{"compound": "Mo6TaTi", "space_group": "P4/mmm", "system": "substitutional magnesium on the titanium site, site fraction 1/4", "method": "DFT-PBE", "density of states within about 0.4 eV of the Fermi level [states/eV per atom]": 0.719}
{"compound": "rocksalt CSi", "system": "substitutional aluminum on the silicon site, 6.25% Al doping", "method": "GFN1-xTB (tight binding)", "density of states within about 0.4 eV of the Fermi level [states/eV per atom]": 0.152}
{"compound": "Al2In4N5P", "space_group": "Cm", "system": "substitutional gallium on the aluminum site (site 2 of 2), site fraction 1/4", "method": "DFT (LDA)", "density of states within about 0.4 eV of the Fermi level [states/eV per atom]": 0.063}
{"compound": "NbAl", "space_group": "Cmmm", "system": "Zn substituting for Al (site 2 of 2), 16.7% Zn", "method": "SCAN", "density of states within about 0.4 eV of the Fermi level [states/eV per atom]": 0.475}
{"compound": "HfSn2Te3S2Se", "system": "sheet", "method": "DFT-PBE", "density of states within about 0.4 eV of the Fermi level [states/eV per atom]": 0.244, "energy of mixing from HfSn2S5Se and HfSn2Te5Se as such sheets [meV/atom]": 14.92}
{"compound": "NbSe7TaTe", "space_group": "P1", "method": "PBE+SOC", "density of states within about 0.4 eV of the Fermi level [states/eV per atom]": 0.285}
{"compound": "C54 Si2Ti", "space_group": "Fddd", "system": "substitutional hafnium on the titanium site, site fraction 1/12", "method": "DFT-PBE", "density of states within about 0.4 eV of the Fermi level [states/eV per atom]": 0.354}
{"compound": "tetragonal WSi2", "space_group": "I4/mmm", "system": "Ni substituting for Si, under -3.6% of biaxial strain in the (001) plane, 25% Ni", "method": "DFT (LDA)", "density of states within about 0.4 eV of the Fermi level [states/eV per atom]": 0.789}
{"compound": "Zr2N", "space_group": "P42/mnm", "system": "neutral N vacancy, 24-atom cell", "method": "TPSS", "remark": "doubtful: the average over energy may be far from the value at the Fermi level itself, and can even change the other way", "density of states within about 0.4 eV of the Fermi level [states/eV per atom]": 0.621}
{"compound": "AgLu2Tl", "space_group": "Fm-3m", "system": "substitutional gold on the silver site, 25% Au doping", "method": "DFT (LDA)", "density of states within about 0.4 eV of the Fermi level [states/eV per atom]": 0.720}
{"compound": "AsCdPt5", "space_group": "P4/mmm", "system": "substitutional lead on the arsenic site, site fraction 1/4", "method": "DFT-PBEsol", "density of states within about 0.4 eV of the Fermi level [states/eV per atom]": 0.503}
{"compound": "AsP3Sn4", "space_group": "Pm-3m", "method": "DFT-PBEsol", "remark": "doubtful", "density of states within about 0.4 eV of the Fermi level [states/eV per atom]": 0.335}